{"compound": "InGaZnO4 in the amorphous state", "system": "O atom (of a hydroxyl; neighbours Zn at 1.91 Å (which has 3 O), In at 2.11 Å (6 O), Zn at 2.40 Å (5 O); H at 0.998 Å; 1.0 Å from the defect) at interstitial H (charge -1; as a hydroxyl; nearest metals Zn at 2.2 Å, Zn at 2.4 Å, In at 2.8 Å, Ga at 2.9 Å and Zn at 3.1 Å)", "method": "r²SCAN", "remark": "not checked against measurements; a learned potential made the glass; metals trap two of the electrons, and in HSE06 such forms are almost never as stable as charge +1; includes a lasting rearrangement of the glass; without the cell's charged background, about 0.2 eV higher per unit of positive charge; with the core hole its sign may differ", "initial-state O 1s core-level shift (CLS) from the mean O binding energy in the defect-free film [eV]": 0.23, "initial-state oxygen 1s core-electron binding energy minus that of the same atom without the defect [eV]": 1.25}